Calculated properties

Task: estimate the TASK result for interstitial O atom in the vicinity of the a-ZrO2/a-SiO2 interface (within amorphous ZrO2, 0.8 Å off interface 1, attached to 2 O in charge state q = +2, to 3 Zr in charge state q = -2) (remark: one site in one model; shallow levels aren't counted; the defect moves or rebonds away from this site; its depth differs with its charge).
Answer: q(E_F = E_VBM), a-ZrO2 2 e and equilibrium charge state at E_F = E_C in a-ZrO2 -2 e

Q: What does DFT-r2SCAN give for O vacancy in the vicinity of the a-Al2O3/a-ZrO2 interface (d_int = 0.1 Å (in a-Al2O3, from interface #1)) (remark: one site in one model; shallow levels aren't counted; includes a wider rearrangement of the stack; a lower structure may be missing)?
A: The q(E_F = E_VBM), a-ZrO2 is 2 e.